First-principles data

Crystal	Space group	Case	Method	Electron affinity [eV]
Cd2PbSTe2(11-20)	#156	thickness t = 7.0 Å	PBEsol	3.62